Simulation summary

When P2 Sb1 Sn1 (R-3m, No. 166) is calculated with r2SCAN, the closest Sn–P contact distance is 2.79 Å and the closest Sb–P contact distance is 2.80 Å.